Computed values

Crystal	Symmetry	System	Theory	Remark	Calculated bandgap energy [eV]	expt.
ZrO2	C2/m, monoclinic	-	DFT (LDA)	-	4.4	ZrO2 (phase not stated): band gap = 5.8 eV (indirect)
SeF4	P2_1, monoclinic	at a pressure of 0.5 GPa	HSE06+D3(BJ)	doubtful: it relaxed to a cell whose proportions differ from the given one's by over 8%	6.5	-
CrRu2Si	R-3m	-	DFT-r2SCAN	-	0.3	-
CsYIn2I4Br2	P1, triclinic	ε = +2% along [001], all other strain components zero	DFT-HSE06	-	3.1	-